Calculated properties

Calculations on KLaPuCl6 (P-31c, trigonal) with r2SCAN+U yield an opposite-spin valence band edge below the VBM of 4.75 eV and an energy of the other spin channel's band edge above the conduction band minimum of 0.08 eV.